First-principles data

Ag4 Bi3 Ca4 Sb1 (#6)
functional: SevenNet-l3i5 (machine-learned potential)
heat of formation: -0.58 eV/atom

Ca2Hf3O8 (C2/m)
functional: r²SCAN+rVV10
remark: doubtful: it includes the strain energy of another functional's geometry
heat of formation: -3.77 eV/atom

Hf3 Mn1 Sc3 Te2 (#189)
functional: rVV10
heat of formation: -0.48 eV/atom

Cr2AuSe4 (Fd-3m)
functional: HSE06
heat of formation: -0.61 eV/atom

Ru5 Sc4 W1 (#123)
functional: r²SCAN+SOC
remark: doubtful: it includes the strain energy of another functional's geometry
heat of formation: -0.50 eV/atom

MgLaZnIn2 (I-4m2)
functional: PET-OMat-S (machine-learned potential)
heat of formation: -0.34 eV/atom

ordered SnTe0.25S1.75 (#42)
functional: r²SCAN+D3(BJ)
heat of formation: -0.44 eV/atom

CsRb3Na2As2 (P3m1)
functional: WC
remark: doubtful: it includes the strain energy of another functional's geometry
heat of formation: -0.34 eV/atom

C4 Ti2 V1 W1 (#12)
functional: HSE06
remark: doubtful: it includes the strain energy of another functional's geometry
heat of formation: -0.67 eV/atom

Al1 Ni3 U2 (#194)
functional: r²SCAN
remark: doubtful
heat of formation: -0.36 eV/atom

Ca1 Te3 Y2 (#71)
functional: mBEEF
remark: doubtful: it includes the strain energy of another functional's geometry
heat of formation: -1.53 eV/atom

Co2 Cu6 Ni1 Pt7 (#1)
functional: MACE-MPA-0 (machine-learned potential)
heat of formation: -0.05 eV/atom

Ag3PdZn2Si4 (C2)
functional: rev-vdW-DF2
remark: doubtful: it includes the strain energy of another functional's geometry
heat of formation: 0.13 eV/atom

In2 N1 Ni6 (#225)
functional: LAK
remark: doubtful: it includes the strain energy of another functional's geometry
heat of formation: -0.01 eV/atom

Ge3 Mg2 O8 (#186)
functional: HSE06
heat of formation: -2.05 eV/atom

Ga1 Ni7 P2 (#139)
functional: PBEsol
heat of formation: -0.51 eV/atom

La3 Ni1 Pt3 (#44)
functional: PET-OMat-S (machine-learned potential)
heat of formation: -0.98 eV/atom

HfOsAs (P-62m)
functional: optB88-vdW
remark: doubtful: it includes the strain energy of another functional's geometry
heat of formation: -0.46 eV/atom

BaPtZn (P63/mmc)
functional: HSE06
remark: doubtful: it includes the strain energy of another functional's geometry
heat of formation: -0.72 eV/atom

Ga1 La2 Ni2 (#127)
functional: PET-OMat-S (machine-learned potential)
heat of formation: -0.45 eV/atom

SrPd4Bi2 (I4/mcm)
functional: HSE06
heat of formation: -0.67 eV/atom

Al1 Ga1 S4 Sr1 (#125)
functional: r²SCAN
heat of formation: -1.54 eV/atom

Fr4 Hf1 Te4 (#121)
functional: HSE06
remark: doubtful: it includes the strain energy of another functional's geometry
heat of formation: -1.14 eV/atom

Te4 V1 Zr2 (#12)
functional: PBEsol
heat of formation: -0.76 eV/atom

In2 Se1 Sn1 (#122)
functional: SCAN
remark: doubtful: it includes the strain energy of another functional's geometry
heat of formation: -0.29 eV/atom

As1 Ga1 In1 Sb1 (#156)
functional: r²SCAN
remark: doubtful: it includes the strain energy of another functional's geometry
heat of formation: -0.31 eV/atom

Cs3 Ga1 O6 Tl2 (#12)
functional: LDA
remark: doubtful: it includes the strain energy of another functional's geometry
heat of formation: -1.52 eV/atom

Sc1 Sn1 Te1 (#129)
functional: PBEsol
heat of formation: -0.84 eV/atom

Ir1 Nb1 (#51)
functional: HSE06
remark: doubtful: it includes the strain energy of another functional's geometry
heat of formation: -0.64 eV/atom

As4 Ga1 In4 Sb1 (#44)
functional: GAM
remark: doubtful: it includes the strain energy of another functional's geometry
heat of formation: -0.08 eV/atom

Na2ThF6 (P321)
functional: OFR2
remark: doubtful: it includes the strain energy of another functional's geometry
heat of formation: -3.55 eV/atom

Au1 Cu1 In2 Te4 (#82)
functional: r²SCAN
heat of formation: -0.33 eV/atom